Hf4TeS (space group Pmma) | HSE06 | calculated Eg 0.0 eV
Ga2AlIn5PAs7 (space group Pm, No. 6), -3% biaxial strain in the (100) plane | HSE06 | calculated Eg 0.9 eV
BaAuGa (space group Pnma) | PBEsol | calculated Eg 0.0 eV
Sn3HfO8 (space group Cmmm, No. 65), -1.5% biaxial strain in the (100) plane | PBE0@PBE | calculated Eg 4.6 eV